DFT results

the elementary step IrF6* + Si* → IrF5* + SiF* on Ir(211) was studied in harmonic transition-state theory on r²SCAN+rVV10//rev-vdW-DF2 (remark: the same calculation in rev-vdW-DF2 missed its lab check on barriers), where its log10 of the forward rate constant in s⁻¹ at 200 °C, per site at unit coverages equals 9.9, its log10 of the forward rate constant in s⁻¹ at 300 °C, per site at unit coverages equals 10.4, its log10 of the forward rate constant in s⁻¹ at 400 °C, per site at unit coverages equals 10.8 and its log10 of the site-normalized backward rate constant in s⁻¹ at unit coverages, 300 °C equals -16.9. the surface step Si2H6* + F* → SiH3SiH2* + HF* on an Mo(110) slab carrying 10.7 preadsorbed F atoms per nm² (lateral cell area: 1.12 nm²) was studied in harmonic transition-state theory on r²SCAN+rVV10//rev-vdW-DF2 (remark: the same calculation in rev-vdW-DF2 missed its lab check on clean surfaces' barriers; the layer rearranges into a higher form than its reference, and a lower one may exist; an adsorbed state may be short-lived; it may split as it lands; the layer has a lower arrangement that the search missed; a lower minimum lies just before the saddle), where its log10 of the forward rate constant in s⁻¹ at 200 °C, per site at unit coverages equals 3.2, its log10 of the forward rate constant in s⁻¹ at 300 °C, per site at unit coverages equals 4.8 and its log10 of the forward rate constant in s⁻¹ at 400 °C, per site at unit coverages equals 5.9. Within harmonic transition-state theory on r²SCAN+rVV10//rev-vdW-DF2, the reaction cyclo[CH(SiCl3)CHCHCHCH]* → cyclo[CH(SiCl2)CHCHCHCH]* + Cl* on Si-terminated hexagonal MoSi2(10-11) (remark: the same calculation in rev-vdW-DF2 missed its lab check on barriers; the barrier may be too low, as DFT didn't follow the whole path) is found to have a log₁₀ of the forward rate constant kf (s⁻¹) at 200 °C of -3.5, a log₁₀ of the forward rate constant kf (s⁻¹) at 300 °C of -0.6, a log₁₀ of the forward rate constant kf (s⁻¹) at 400 °C of 1.4, a log10 of the site-normalized backward rate constant in s⁻¹ at unit coverages, 300 °C of -9.4 and a log10 of the probability of reaction per surface impingement from the gas at 300 °C of -6.2. the elementary step COOH* + * → CO2* + H* on Al3Ta(110) with Al termination was studied in harmonic transition-state theory on rev-vdW-DF2 (remark: this method missed its lab check on barriers; further bonds break past the saddle), where its log₁₀ of the forward rate constant kf (s⁻¹) at 200 °C equals 5.2, its log₁₀ of the forward rate constant kf (s⁻¹) at 300 °C equals 6.4, its log₁₀ of the forward rate constant kf (s⁻¹) at 400 °C equals 7.4 and its log10 of the site-normalized backward rate constant in s⁻¹ at unit coverages, 300 °C equals 4.5. Within harmonic transition-state theory on optB88-vdW//rev-vdW-DF2, the reaction CH3NCH* → CH3N* + CH* on Si-terminated CoSi2(111) (remark: the same calculation in rev-vdW-DF2 missed its lab check on barriers) is found to have a log₁₀ of the forward rate constant kf (s⁻¹) at 200 °C of -1.9, a log₁₀ of the forward rate constant kf (s⁻¹) at 300 °C of 0.7, a log₁₀ of the forward rate constant kf (s⁻¹) at 400 °C of 2.5 and a log10 of the site-normalized backward rate constant in s⁻¹ at unit coverages, 300 °C of 9.7. Within harmonic transition-state theory on r²SCAN+rVV10//rev-vdW-DF2, the elementary step SiClN(CH3)2* → N(CH3)2* + SiCl* over the Si termination of C49-TiSi2(021) indexed with a < c < b (remark: the same calculation in rev-vdW-DF2 missed its lab check on barriers) is found to have a log₁₀ of the forward rate constant kf (s⁻¹) at 200 °C of 10.0, a log₁₀ of the forward rate constant kf (s⁻¹) at 300 °C of 10.6, a log₁₀ of the forward rate constant kf (s⁻¹) at 400 °C of 11.0 and a log10 of the site-normalized backward rate constant in s⁻¹ at unit coverages, 300 °C of 6.5. Within harmonic transition-state theory on optB88-vdW//rev-vdW-DF2, the dissociation of Al(N(CH3)2)F2* into Al(N(CH3)2)F* and F* on Al-terminated γ-TiAl(110) (remark: the same calculation in rev-vdW-DF2 missed its lab check on barriers) is found to have a log₁₀ of the forward rate constant kf (s⁻¹) at 200 °C of 6.2, a log₁₀ of the forward rate constant kf (s⁻¹) at 300 °C of 7.4, a log₁₀ of the forward rate constant kf (s⁻¹) at 400 °C of 8.3, a log10 of the site-normalized backward rate constant in s⁻¹ at unit coverages, 300 °C of 11.4 and a log10 of the probability of reaction per surface impingement from the gas at 300 °C of 0.0. dissociation of adsorbed SiHI into adsorbed SiH and an adsorbed I atom on Si-terminated PtSi(011) (axes b < a < c) was studied in harmonic transition-state theory on RPBE//rev-vdW-DF2, where its log₁₀ of the forward rate constant kf (s⁻¹) at 200 °C equals 10.5, its log₁₀ of the forward rate constant kf (s⁻¹) at 300 °C equals 10.9, its log₁₀ of the forward rate constant kf (s⁻¹) at 400 °C equals 11.2 and its log10 of the site-normalized backward rate constant in s⁻¹ at unit coverages, 300 °C equals 7.4. Within harmonic transition-state theory on optB88-vdW//rev-vdW-DF2, the reaction RuCp2* + O* → Ru(cyclo[CCHCHCHCH])(Cp)* + OH* on Ru(10-11) (remark: the same calculation in rev-vdW-DF2 missed its lab check on barriers) is found to have a log10 of the forward rate constant in s⁻¹ at 200 °C, per site at unit coverages of 2.4, a log10 of the forward rate constant in s⁻¹ at 300 °C, per site at unit coverages of 4.2, a log10 of the forward rate constant in s⁻¹ at 400 °C, per site at unit coverages of 5.5 and a log10 of the site-normalized backward rate constant in s⁻¹ at unit coverages, 300 °C of -16.7. Within harmonic transition-state theory on r²SCAN+rVV10//rev-vdW-DF2, the reaction Rh(EtCp)(cod)* → Rh(cod)* + (EtCp)* on Rh(211) (cod: 1,5-cyclooctadiene) (remark: the same calculation in rev-vdW-DF2 missed its lab check on barriers; the barrier may be far too high, as the path may not begin at the reactant's lowest pose; the slab's lower magnetic state isn't used) is found to have a log₁₀ of the forward rate constant kf (s⁻¹) at 200 °C of 8.2, a log₁₀ of the forward rate constant kf (s⁻¹) at 300 °C of 9.1, a log₁₀ of the forward rate constant kf (s⁻¹) at 400 °C of 9.7, a log10 of the site-normalized backward rate constant in s⁻¹ at unit coverages, 300 °C of -6.6 and a log10 of the probability of reaction per surface impingement from the gas at 300 °C of 0.0. C2H4* → CH2CH* + H* on the N-terminated ε-TaN(10-11) surface was studied in harmonic transition-state theory on rev-vdW-DF2 (remark: this method missed its lab check on barriers), where its log₁₀ of the forward rate constant kf (s⁻¹) at 200 °C equals 5.8, its log₁₀ of the forward rate constant kf (s⁻¹) at 300 °C equals 7.0, its log₁₀ of the forward rate constant kf (s⁻¹) at 400 °C equals 7.9, its log10 of the site-normalized backward rate constant in s⁻¹ at unit coverages, 300 °C equals 2.6 and its log10 of the probability of reaction per surface impingement from the gas at 300 °C equals 0.0. the reaction SiC* → C* + Si* on Si-terminated TaSi2(10-12) was studied in harmonic transition-state theory on rev-vdW-DF2 (remark: this method missed its lab check on barriers; the saddle has no imaginary mode on a rigid slab; the surface itself rearranges), where its log₁₀ of the forward rate constant kf (s⁻¹) at 200 °C equals 0.1, its log₁₀ of the forward rate constant kf (s⁻¹) at 300 °C equals 2.4 and its log₁₀ of the forward rate constant kf (s⁻¹) at 400 °C equals 4.0. Within harmonic transition-state theory on r²SCAN+rVV10//rev-vdW-DF2, the reaction Hf(N(CH3)2)N* → HfN* + N(CH3)2* on Hf/N-terminated HfN(100) (remark: the same calculation in rev-vdW-DF2 missed its lab check on barriers; the program warned about an electronic state) is found to have a log₁₀ of the forward rate constant kf (s⁻¹) at 200 °C of 2.8, a log₁₀ of the forward rate constant kf (s⁻¹) at 300 °C of 4.6, a log₁₀ of the forward rate constant kf (s⁻¹) at 400 °C of 5.8 and a log10 of the site-normalized backward rate constant in s⁻¹ at unit coverages, 300 °C of 8.5. Within harmonic transition-state theory on r²SCAN+rVV10//rev-vdW-DF2, the reaction star-C4* → CCC* + C* on Si-terminated MnP-type RhSi(011) (axes b < a < c) (star-C4: three bare carbon atoms around a fourth) (remark: the same calculation in rev-vdW-DF2 missed its lab check on barriers) is found to have a log₁₀ of the forward rate constant kf (s⁻¹) at 200 °C of 2.7, a log₁₀ of the forward rate constant kf (s⁻¹) at 300 °C of 4.6, a log₁₀ of the forward rate constant kf (s⁻¹) at 400 °C of 5.9 and a log10 of the site-normalized backward rate constant in s⁻¹ at unit coverages, 300 °C of -0.2. the elementary step *CH3CH2CH3 → *CH3CH2CH2 + *H on the Ni/Si-terminated (010) facet of NiSi in the cell setting with b < a < c was studied in harmonic transition-state theory on r²SCAN+rVV10//rev-vdW-DF2 (remark: the same calculation in rev-vdW-DF2 missed its lab check on barriers), where its log₁₀ of the forward rate constant kf (s⁻¹) at 200 °C equals -0.6, its log₁₀ of the forward rate constant kf (s⁻¹) at 300 °C equals 1.6, its log₁₀ of the forward rate constant kf (s⁻¹) at 400 °C equals 3.1, its log10 of the site-normalized backward rate constant in s⁻¹ at unit coverages, 300 °C equals -4.8 and its log10 of the probability of reaction per surface impingement from the gas at 300 °C equals -10.6.